Simulation summary

Q: What does HSE06 give for tetragonal MgTl2SiTe4 (I-42m)?
A: The calculated direct band gap is 1.154 eV and the harmonic average of the effective mass of holes over crystal directions is 0.504 m_e.

Q: What does r²SCAN+SOC give for germanium substituting for silicon (4-fold site) in orthorhombic Sr2Cu4ZnSi3 (C222) (1 in every 9 substituted) (remark: doubtful: it includes the strain energy of another functional's geometry)?
A: The substitution energy is -0.13 eV.